Simulation summary

We ran PBEsol on In4S4TeSe [Imm2] (remark: doubtful) and found that its directional harmonic mean hole mass ⟨1/m_h*⟩⁻¹ is 2.954 mₑ.
When CdHgZn4S2Te4 [C222] is calculated with r2SCAN, the directional harmonic mean hole mass ⟨1/m_h*⟩⁻¹ is 0.212 mₑ, the highest Γ-point phonon frequency of the simulation cell is 254.3 1/cm and the ΔH_mix relative to CdZn2STe2 (I-4m2) and HgZn2STe2 (I-4m2) is -0.005 meV atom⁻¹.
When La2TiInO6 [R-3] is calculated with r2SCAN (remark: doubtful), the directional harmonic mean hole mass ⟨1/m_h*⟩⁻¹ is 5.477 mₑ.
We ran r2SCAN on CsLiZrF6 [P312] and found that its directional harmonic mean hole mass ⟨1/m_h*⟩⁻¹ is 2.466 mₑ.
We ran PBEsol on LiTl4Br3I2 [C2/m] and found that its directional harmonic mean hole mass ⟨1/m_h*⟩⁻¹ is 0.538 mₑ, its G_H is 6.72 GPa, its Hill-averaged Young's modulus is 17.42 GPa, its Hill-averaged Poisson ratio is 0.297 and its aggregate compressional wave velocity V_P is 1.920 km/s.
When CdMg5S5Se [P3m1] is calculated with LDA, the directional harmonic mean hole mass ⟨1/m_h*⟩⁻¹ is 0.652 mₑ.
When NaLi3Zr2Se6 [C2] is calculated with r2SCAN, the directional harmonic mean hole mass ⟨1/m_h*⟩⁻¹ is 0.457 mₑ, the highest Γ-point phonon frequency of the simulation cell is 287.0 1/cm and the ΔH_mix relative to Na2ZrSe3 (C2/m) and Li2ZrSe3 (C2/m) is 6.600 meV atom⁻¹.
We ran PBEsol on Au3PS4 [Pmn2_1] (remark: doubtful: it relaxed to a cell whose proportions differ from the given one's by over 8%) and found that its directional harmonic mean hole mass ⟨1/m_h*⟩⁻¹ is 1.135 mₑ.
When Lu2MoO6 [I-42m] is calculated with vdW-DF-cx, the directional harmonic mean hole mass ⟨1/m_h*⟩⁻¹ is 2.268 mₑ.
When Na2InAlSe2S2 [C2] is calculated with TASK, the directional harmonic mean hole mass ⟨1/m_h*⟩⁻¹ is 0.898 mₑ.
We ran HLE17 on CaBePH [P3m1] and found that its directional harmonic mean hole mass ⟨1/m_h*⟩⁻¹ is 0.697 mₑ.
When BiSbGeO5 [Cm] is calculated with PBEsol (remark: doubtful), the directional harmonic mean hole mass ⟨1/m_h*⟩⁻¹ is 2.932 mₑ.